Computed values

(0001)-oriented layered hexagonal aluminum nitride surface, 10.5 Å slab by PBE → ⟨d<sub>NN</sub>⟩ 1.913 Å, film thickness t from the outermost nuclear positions 8.451 Å, smallest interatomic separation 1.912 Å
(110)-oriented CuY surface (Pm-3m), 7.3 Å slab by PBEsol → workfunction 3.26 eV